First-principles data

Si(100)-p(2×2) (clean, buckled dimers), band of the Si-N stretch of N bonded to two C, Hf and Si (mixed with the skeletal bend at N bonded to two C, Hf and Si; one mode per cell) at the reacting site after the step Hf(NEtMe)4 → Hf(NEtMe)3* + NEtMe*, 1.2 nm² surface cell
functional: r²SCAN+rVV10
remark: not checked against measurements; this method's intensities are noisy on Si and Ge, and weak ones by twofold or more; the product may have lower forms
infrared intensity per cell for polarization perpendicular to the surface: 5.5 km/mol